Cs₂Li₂CdF₆ [#12] by HSE06 -> theoretical least direct gap 7.25 eV, theoretical band gap with spin-orbit coupling 7.24 eV